Sr4O3 (R-3m) by DFT-r2SCAN → E_form -2.5 eV atom⁻¹
TiCr2In (Fm-3m) by DFT-r2SCAN → atomic volume 17 Å3/atom